ZnHg3SeTe3 (P4/mmm, No. 123); DFT-PBEsol; ΔEf -0.07 eV per atom